Simulation summary

* a-HfO₂/a-Al₂O₃ stack, O atom (bonded to 2 Al at 1.73 to 2.11 Å and 1 Hf at 2.00 Å; 3.4 Å from the defect's centre; 0.5 Å into the amorphous Al2O3 from the interface) at interstitial H (charge +1; 1.9 Å into the amorphous Al2O3 from the interface) in a stack: PBEsol ΔSCF on HSE06 geometries (remark: atoms' shifts narrowly missed their lab check; one small model of the interface) EB − ⟨EB⟩ for O 1s (average taken inside the amorphous Al₂O₃ without the defect) 0.23 eV, initial-state (IS) core-level shift ΔEIS of O 1s, with the mean binding energy inside the defect-free amorphous Al₂O₃ taken as zero 0.60 eV, screening contribution to the O 1s binding-energy shift with respect to the average inside the a-Al₂O₃ without the defect -0.37 eV